We ran r²SCAN on K2MnO2 [C2221] and found that its density is 3.12 g/cm³, its energy above competing phases is 97 meV/atom and its cohesive energy is 3.66 eV/atom. We ran HSE06 on delafossite LaCuO2 and found that its calculated band gap is 3.91 eV. When Lu2MgS4 thiospinel is calculated with PBE, the calculated least direct gap is 1.88 eV. We ran r²SCAN on ScTiW2B6 [Amm2] and found that its shear modulus is 243.9 GPa and its Young's modulus is 569 GPa. When RbZn3As3 [Pm-3n] is calculated with r2SCAN+rVV10, the net moment is 0.00 μB/atom. When FeGa2S4 [P-3m1] is calculated with HSE06, the calculated least direct gap is 1.79 eV. When Fe2O3 (iron(III) oxide) [C2] is calculated with r2SCAN+U, the density is 4.86 g/cm³. In the lab, Fe2O3 (α (hematite), R-3c) shows a density of 5.26 g/cm³. When monoclinic NO2 [P21/c] is calculated with r2SCAN+D4, the energy of formation is -0.21 eV/atom. We ran r2SCAN+rVV10 on FeNb2S6 [P63/mcm] and found that its net moment is 0.00 μB/atom. We ran r²SCAN on Cs3AgCl4 [C2] and found that its density is 4.10 g/cm³, its energy above competing phases is 27 meV/atom and its cohesive energy is 3.10 eV/atom. We ran r²SCAN on SrZn2N2 [Pnma] and found that its net moment is 0.00 μB/atom. When YTa3Os2 [P4/mmm] is calculated with r²SCAN, the energy of formation is -0.27 eV/atom. When Ce2Co2In [P4/mbm] is calculated with r²SCAN, the energy of formation is -0.20 eV/atom. When spinel Li2MnCl4 is calculated with r2SCAN+U+rVV10, the net moment is 0.00 μB/atom. When ordered K0.25Li0.75Br [Pmn21] is calculated with r²SCAN, the net moment is 0.00 μB/atom. When MnO (manganese monoxide) [Pa-3] is calculated with r2SCAN+U, the energy of formation is -1.87 eV/atom. When MnO (cubic, Fm-3m) is measured, the formation enthalpy is -385.1 kJ/mol, or -1.996 eV/atom (298 K).